First-principles data

Formula  Symmetry  System  Method  Remark  Result
NiSi (nickel monosilicide)  No. 62  randomly located carbon interstitial defects (C_i), 12.0 per 100 lattice sites, initial site selected by a machine-learning potential  PBEsol  the interstitials may not be on their most stable site; the lattice partly rebuilt itself on relaxing; a cell changed shape, which a film might not allow  r.m.s. atomic displacement √⟨u²⟩ relative to the lattice sites 0.49 angstrom; largest principal strain against the perfect crystal at equal volume (in any cell, uncertain by up to 2 points) 3.5 %; average interstitial–Si coordination number 3.2; average interstitial–Ni coordination number 2.1
reaction Ti(C6H6)* → Ti(cyclo[CCHCHCHCHCH])* + H* on Si-terminated C54-TiSi2(111)  -  -  harmonic transition-state theory on rev-vdW-DF2  this method missed its lab check on barriers; the barrier may be too low, as DFT didn't follow the whole path  log10 of the forward rate constant in s⁻¹ at 200 °C -5.6; log10 of the forward rate constant in s⁻¹ at 300 °C -2.5; log10 of the forward rate constant in s⁻¹ at 400 °C -0.3; log10 of the backward rate constant in site⁻¹ s⁻¹ at 300 °C and unit coverages 1.6